Simulation summary

Compound	Space group	Case	Theory	Remark	Result
NH3(ads) → NH2(ads) + H(ads) on the Ni(111) surface	-	-	optB88-vdW//rev-vdW-DF2	not checked against measurements	reaction energy (each species adsorbed separately) 0.07 eV
amorphous HfO2 surface with 6.7 OH groups per nm²	-	band of the O-H stretch of hydrogen-bonded OH bonded to two Hf (the higher in wavenumber of 2 such; one mode per cell), 1.2 nm² surface cell	r2SCAN+rVV10	such values missed their lab check in r2SCAN+rVV10; one small patch, and a learned potential made the glass; rough for a hydrogen-bonded group	anharmonic wavenumber (Morse estimate) 3312 cm-1
Ti-doped m-Hf0.5Zr0.5O2 (P21/c), 12.5 cat% Ti	-	fully relaxed, single Hf14Zr14Ti4O64 SQS	r2SCAN+rVV10	not checked against measurements	Hill bulk modulus 176 GPa; Hill shear modulus 95 GPa
AlN(10-10) with adsorbed NH2 (one per top Al) and H (one per top N)	-	reaction N-H* + AlMe3 → N-AlMe2* + CH4 (first ligand exchange), 0.93 nm² supercell	RPBE//r2SCAN+rVV10	r2SCAN+rVV10 missed its lab check on barriers; a higher saddle may lie on the way; other bonds change too	activation barrier (from the adsorbed state) 0.94 eV; transition-state energy (relative to the separated reactants) 0.76 eV; reverse barrier (from the adsorbed products) 1.04 eV
V_O defect in amorphous In-Ga-Zn oxide, In/Ga/Zn = 1/3/6	-	simulation cell of 154 atoms, sample ID 4	HSE06 (relaxed in HSE06) + transition-state theory with r2SCAN prefactors	a learned potential made the glass; not checked against measurements; corrected for the glass's own relaxation	log10 of the defect's diffusivity in cm²/s (charge +2, at 100 °C) -16.6; log10 of the defect's diffusivity in cm²/s (charge +2, at 200 °C) -13.4; log10 of the defect's diffusivity in cm²/s (charge +2, at 300 °C) -11.2; log10 of the defect's diffusivity in cm²/s (charge +2, at 400 °C) -9.7
C on B's site beside a vacancy of N in free-standing monolayer h-BN	-	-	r2SCAN+rVV10+SOC	such values missed their lab check	transition level above valence band (+2/+1) -1.16 eV; transition level relative to the vacuum level (+2/+1) -7.20 eV; transition level above valence band (+1/0) 1.22 eV; transition level relative to the vacuum level (+1/0) -4.82 eV; transition level above valence band (0/-1) 4.61 eV; transition level relative to the vacuum level (0/-1) -1.43 eV
α-cristobalite SiO2(101) slab bearing 4.9 single silanols (≡Si-OH) per square nanometer of surface	-	band of the rock of CH2 bonded to C and Si (mixed with the antisymmetric Si-O stretch of O bonded to C and Si; the higher in wavenumber of 2 such; one mode per cell) at the reacting site after the step O-H* + Si(nPr)(OMe)3 → O-Si(nPr)(OMe)2* + MeOH, 1.6 nm² surface cell	DFT-PBEsol	not checked against measurements; the product may have lower forms; rough, from few k-points	infrared intensity (per cell, summed over both in-plane directions) 170 km/mol
reaction Mo(N(CH3)2)(NH3)* → Mo(HN(CH3)2)(NH2)* on Mo/N-terminated β-Mo2N(001)	-	-	r2SCAN+rVV10//rev-vdW-DF2	this method puts whole depositions too far uphill	reaction energy (each species adsorbed separately) -0.08 eV
reaction Ru(acac)2(CO)2* + O* → Ru(acac)2(CO)* + CO2* on Ru(0001)	-	acac: acetylacetonate	harmonic transition-state theory on optB88-vdW//rev-vdW-DF2	the same calculation in rev-vdW-DF2 missed its lab check on barriers; only an estimate, as no saddle converged	log10 of the forward rate constant in s⁻¹ (200 °C, per site at unit coverages) 0.5; log10 of the forward rate constant in s⁻¹ (300 °C, per site at unit coverages) 2.6; log10 of the forward rate constant in s⁻¹ (400 °C, per site at unit coverages) 4.2; log10 of the backward rate constant in s⁻¹ (300 °C, per site at unit coverages) 3.3
reactant complex for gas-phase oxidative addition of NH3 to IrH(CO)3 to give IrH2(NH2)(CO)3	-	spin singlet	ωB97X-D3(BJ)	-	N-H distance (bond that the reaction breaks) 1.01 Å; N-H Mayer bond order (bond that the reaction breaks) 0.98; Ir-N distance (bond that the reaction forms) 2.32 Å; Ir-N Mayer bond order (bond that the reaction forms) 0.25; Ir-H distance (bond that the reaction forms) 2.82 Å; Ir-H Mayer bond order (bond that the reaction forms) 0.00
non-crystalline InGaZnO4	-	Ga atom (bonded to 4 O at 1.80 to 1.88 Å) (the 3rd highest in coupling of 3 such), defect-free quenched configuration #3	DFT-r2SCAN	such values missed their lab check; a learned potential made the glass	quadrupole coupling C_Q of ⁷¹Ga -12.9 MHz; field-gradient asymmetry η 0.70
diamond cubic Si	Fd-3m	Ga on Si's site next to Zn on Si's site, in its lowest form at each charge	DFT-HSE06	-	change in formation energy at a hydrostatic volume change of -1.5% (charge 0) 80 meV; change in formation energy at a hydrostatic volume change of +1.5% (charge 0) -85 meV; change in formation energy at -2% biaxial strain in the (001) plane in the most favourable orientation (charge 0) -8 meV; change in formation energy at +2% biaxial strain in the (001) plane in the most favourable orientation (charge 0) -233 meV; change in formation energy at -1% strain under uniaxial stress along [110] in the most favourable orientation (charge 0) -25 meV; change in formation energy at +1% strain under uniaxial stress along [110] in the most favourable orientation (charge 0) -105 meV